DFT results

Within r2SCAN meta-GGA, NbRhSi (F-43m) is found to have a m_e* of 0.20 m0.

Zn2SnSiSb4 (I-4) was studied in r2SCAN meta-GGA (remark: doubtful), where its m_e* equals 0.29 m0.

Within r2SCAN meta-GGA, ZnAl2SnO6 (R3) is found to have a m_e* of 0.35 m0.

Within GGA-PBEsol, YGa3Al2N6 (P-4m2) is found to have a m_e* of 0.26 m0.